{"compound": "otherwise H-covered Si(001)-2×1", "system": "reaction Ge2H6(g) → GeH3* + GeH3* (dissociative adsorption) at the two atoms of one dimer (bare Ge and bare Ge), 2.36 nm² cell", "method": "r²SCAN+rVV10", "zero-point correction to the activation barrier (from the adsorbed state) [eV]": 0.02, "zero-point correction to the transition-state energy (relative to the separated reactants) [eV]": 0.03, "zero-point correction to the adsorption energy before reaction [eV]": 0.01, "zero-point correction to the reaction energy (from the separated reactants to the product) [eV]": 0.03}
{"compound": "α-cristobalite SiO2(101) with a single-silanol density of 4.9 nm⁻²", "system": "reaction O-H* + TiI4 → O-TiI3* + HI (first ligand exchange), 1.63 nm² supercell", "method": "r²SCAN+rVV10", "zero-point correction to the activation barrier (from the adsorbed state) [eV]": -0.12, "zero-point correction to the transition-state energy (relative to the separated reactants) [eV]": -0.11, "zero-point correction to the adsorption energy before reaction [eV]": 0.01, "zero-point correction to the reaction energy (from the separated reactants to the separated products) [eV]": -0.16}
{"compound": "W(110) with 0.9 F per nm² on its terrace", "system": "etch step *WF3 + *F → WF4(g) (the W is an adatom, and takes F from the terrace), 1.13 nm² cell", "method": "r²SCAN+rVV10", "zero-point correction to the activation barrier [eV]": -0.02}
{"compound": "Cl-covered Si(001)-2×1, strained by +1.5% in its plane", "system": "reaction SiH4(g) + Cl* → H* + SiH3Cl(g) (exchange with a surface group; the two bonds swap partners) at a surface Si atom, 2.44 nm² cell", "method": "r²SCAN+rVV10", "zero-point correction to the activation barrier (from the adsorbed state) [eV]": 0.01, "zero-point correction to the transition-state energy (relative to the separated reactants) [eV]": 0.04, "zero-point correction to the adsorption energy before reaction [eV]": 0.02, "zero-point correction to the reaction energy (from the separated reactants to the separated products) [eV]": 0.03}
{"compound": "bare Si(001)-2×1 surface with one Sn atom occupying the closest equivalent top-layer position that has no bond to the site", "system": "reaction Si2H6(g) → Si2H5* + H* (dissociative adsorption) at the two atoms of one dimer (bare Si and bare Si), 2.36 nm² surface cell", "method": "r²SCAN+rVV10", "zero-point correction to the activation barrier (from the adsorbed state) [eV]": -0.02, "zero-point correction to the transition-state energy (relative to the separated reactants) [eV]": 0.00, "zero-point correction to the adsorption energy before reaction [eV]": 0.02, "zero-point correction to the reaction energy (from the separated reactants to the product) [eV]": 0.04}
{"compound": "F-covered Ti(0001) (0.8 F atoms per nm² on the terrace)", "system": "etch step *TiF2 + *F → TiF3(g) (the Ti is an adatom, and takes F from the terrace), 1.19 nm² surface cell", "method": "r²SCAN+rVV10", "remark": "r2SCAN+rVV10's magnetism here may be an artefact", "zero-point correction to the activation barrier [eV]": -0.02}
{"compound": "O-covered Ir(111) (3.9 O atoms per nm² on the terrace)", "system": "etch step *IrO + *O → IrO2(g) (the Ir is an adatom, and takes O from the terrace), 1.02 nm² surface cell", "method": "r²SCAN+rVV10", "zero-point correction to the activation barrier [eV]": -0.03}
{"compound": "bare Mo(110)", "system": "reaction NMe2* → MeN=CH2* + H* (ligand's decomposition on a metal; following HNMe2 → NMe2* + H), 1.12 nm² cell", "method": "r²SCAN+rVV10", "zero-point correction to the activation barrier [eV]": -0.15, "zero-point correction to the reaction energy [eV]": -0.15}
{"compound": "β-Si3N4 (0001) slab with 6.0 surface NH2 and 6.0 surface NH per square nanometer", "system": "etch step (*N)2SiF2 + CH2F2(g) → (*N)SiF3 + *N(CH2F) (CH2F2 breaking the Si-N back bond; once the site has reacted with 1 HF; the site also has a dative bond to *NH2), 1.50 nm² surface cell", "method": "r²SCAN+rVV10", "zero-point correction to the activation barrier (from the adsorbed state) [eV]": -0.05, "zero-point correction to the transition-state energy (relative to the separated reactants) [eV]": -0.02, "zero-point correction to the adsorption energy before reaction [eV]": 0.03, "zero-point correction to the reaction energy (from the separated reactants to the product) [eV]": 0.08}
{"compound": "otherwise unpassivated Ge(001)-(2×1)", "system": "reaction Cl* + H* → HCl(g) (recombinative desorption) at neighbouring atoms of two dimers in one row (Ge-Cl and Sn-H), 2.56 nm² surface cell", "method": "r²SCAN+rVV10", "zero-point correction to the activation barrier [eV]": -0.08, "zero-point correction to the reaction energy (to the separated products) [eV]": -0.03}
{"compound": "otherwise clean (110)-oriented GaAs surface", "system": "reaction CH3* + H* → CH4(g) (recombinative desorption) at two top atoms that surface each other across a trough (Ga-CH3 and As-H), 1.35 nm² surface cell", "method": "r²SCAN+rVV10", "zero-point correction to the activation barrier [eV]": -0.07, "zero-point correction to the reaction energy (to the separated products) [eV]": 0.04}
{"compound": "adsorbate-free Si(001)-(2×1) strained biaxially by −1.5% in the surface plane", "system": "reaction In (adatom) + Si (top layer) → In (top layer) + Si (adatom) (an adatom's exchange into the top layer), 2.29 nm² surface cell", "method": "r²SCAN+rVV10", "zero-point correction to the activation barrier [eV]": -0.02, "zero-point correction to the reaction energy [eV]": 0.00}
{"compound": "Ge(111), with one H on each top Ge atom", "system": "etch step (*Ge)3GeH + HCl(g) → (*Ge)2GeHCl + *GeH (HCl breaking the Ge-Ge back bond), 1.25 nm² cell", "method": "r²SCAN+rVV10", "zero-point correction to the activation barrier (from the adsorbed state) [eV]": -0.05, "zero-point correction to the transition-state energy (relative to the separated reactants) [eV]": -0.03, "zero-point correction to the adsorption energy before reaction [eV]": 0.02, "zero-point correction to the reaction energy (from the separated reactants to the product) [eV]": 0.06}
{"compound": "AlN(10-10), with one F on each top Al and one H on each top N", "system": "etch step *AlF + *NH + HCl(g) → *AlF-Cl + *NH-H (HCl splitting its H-Cl bond over AlF and NH), 0.93 nm² cell", "method": "r²SCAN+rVV10", "zero-point correction to the activation barrier (from the adsorbed state) [eV]": -0.01, "zero-point correction to the transition-state energy (relative to the separated reactants) [eV]": 0.03, "zero-point correction to the adsorption energy before reaction [eV]": 0.04, "zero-point correction to the reaction energy (from the separated reactants to the product) [eV]": 0.14}
{"compound": "Ru(0001), with a quarter layer of O in hcp hollows (2×2)", "system": "reaction Ti(NMe2)4 → Ti(NMe2)3* + NMe2* (dissociative adsorption), 1.01 nm² cell", "method": "r²SCAN+rVV10", "remark": "crowded by its periodic images; other bonds change too; the saddle covers only a later part of the step", "zero-point correction to the activation barrier (from the start of the path) [eV]": -0.03, "zero-point correction to the transition-state energy (relative to the separated reactants) [eV]": -0.01}
{"compound": "clean GaSb (110) facet", "system": "reaction As (adatom) + Sb (top layer) → As (top layer) + Sb (adatom) (an adatom's exchange into the top layer), 1.58 nm² surface cell", "method": "r²SCAN+rVV10", "zero-point correction to the activation barrier [eV]": -0.01, "zero-point correction to the reaction energy [eV]": 0.00}